With DFT (r2SCAN), we obtain for Sc₆Ru₅ (Immm) an atomic volume of 17.7 Å³ per atom.
Calculations on defect chalcopyrite ZnGa₂S₄ with r²SCAN with independent particles and HSE06's gap, at long wavelengths yield a static birefringence Δn (IPA) of 0.001 and an independent-particle refractive index in the long-wavelength limit of 2.36.
Calculations on TiNbGa (P6₃/mmc) with DFT (r2SCAN) yield a plasma energy ħω_p (r2SCAN) of 3.40 eV, a r2SCAN square-wire resistivity ρ (w = 8 nm, T = 300 K) of 28.0 micro-ohm cm, a r2SCAN electron-phonon resistivity at 77 K in the Ziman approximation of 3.05 micro-ohm cm, a r2SCAN Drude scattering time τ at room temperature of 15.7 fs, a temperature coefficient of resistivity (TCR) due to electron-phonon scattering at room temperature, calculated with r2SCAN of 0.381 % per K and a resistivity anisotropy ρ_max/ρ_min of 1.98.
Calculations on Sm₈Sb₃O₈ (C2/m) with Meep, on r²SCAN yield an extinction ratio of the wire grid at 365 nm of 15.5 dB and a wire-grid polarizer transmittance at 365 nm of 73 %.
Calculations on BaLu2O4 (Cmcm) with DFT (r2SCAN) yield a D_calc of 8.72 g/cm3, a decomposition energy (negative if stable) of 45 meV per atom and a cohesive energy of 6.68 eV atom⁻¹.
With r²SCAN+rVV10, we obtain for sulvanite Cu₃NbSe₄ (110) a surface energy γ of 0.77 J m⁻².
Calculations on Th₅Sc₃ (P4/mmm) with the Boltzmann equation for a metal (r²SCAN, scaled by Ziman's formula, with PBEsol's spin-orbit correction) yield a Ziman resistivity ρe-ph at T = 77 K of 17.29 micro-ohm cm.
With DFT (r2SCAN), we obtain for Zr4Zn2O (C2/m) a formation energy per atom of -1.02 eV atom⁻¹.
With hybrid DFT (HSE06), we obtain for Mg₂InSbN₄ (Pmn2₁) a calculated electronic band gap of 2.28 eV.
Calculations on Cd3BeTe4 (P-43m) with AMSET without the carriers' screening of phonons (r²SCAN's bands fitted to HSE06's, with spin-orbit coupling) yield a p-type carrier mobility at 600 K computed with AMSET of 19 cm2/V·s, a maximum p-type power factor at 600 K from AMSET of 12.4 μW/(cm K²), a p-type Seebeck coefficient S (10¹⁹ cm⁻³, 600 K, AMSET) of 404 μV K⁻¹, a p-type zT_max at 600 K for an assumed κ_lat of 0.53, a hole drift mobility along the second-best axis at T = 600 K from AMSET of 19 cm2/V·s and a 1/τ_POP (holes, pure crystal, 600 K) of 119.5 per ps.
With DFT (r2SCAN), we obtain for NaYMgMoO₆ (P2₁) a D_calc of 4.79 g/cm3, a decomposition energy (negative if stable) of 16 meV per atom and a cohesive energy of 5.77 eV atom⁻¹.
Calculations on Y2ScN3 (P-3m1) with r²SCAN, from the elastic constants yield a polycrystalline P-wave velocity VP of 8.15 km s⁻¹, a shear-wave speed in the polycrystal of 4.98 km s⁻¹ and a ΘD (elastic) of 686 K.
With DFT (r2SCAN), we obtain for Hf₃Al₃C (Fd3̄m) a magnetic moment of 0.00 μB per atom.
Calculations on Sr₇Pb₃N₂ (Cmmm) with DFT (r2SCAN) yield a bulk modulus B of 39 GPa.
With an optimally tuned hybrid (PBE-based), we obtain for Rb2ThMo3O12 (C2/c) a tuned short-range Hartree–Fock exchange fraction of 24.3 % and a spatial spread of the Wannier orbital on which the hybrid functional is tuned of 1.15 Å².
Calculations on Tm₂MgGe₂ (210) (P4/mbm) with DFT (r2SCAN) yield a vacuum work function of 4.08 eV.